Simulation summary

CdZnW2O8 [P2, monoclinic], +1.6% biaxial strain in the (100) plane / LAK / calculated bandgap energy: 3.5 eV
SnMoO5 [P21/m], +0.8% biaxial strain in the (001) plane / rev-vdW-DF2 / cell volume per atom: 13 Å^3/atom